Computed values

Calculations on Mg at the Σ11 (332)[1-10] symmetric tilt grain boundary in fcc Al (substituting for Al, 0.89 solute atoms per nm²) with DFT (r2SCAN) yield a minimum Mg–Al separation of 2.85 Å and an expansion normal to the boundary relative to the clean boundary of 0.02 Å.